First-principles data

Calculations on IrO<sub>3</sub> [R-3c] (+2% (11-20) biaxial strain) with MACE-MPA-0 (machine-learned potential) yield a volume per atom of 11.7 Å³ per atom.
Calculations on TiSTe [P3m1] (+3.6% (0001) biaxial strain) with r2SCAN+D3(BJ) yield an elastic strain energy of 22.46 meV/atom and a direction-averaged in-plane stress σ<sub>ip</sub> (positive for tension) of 4.183 GPa.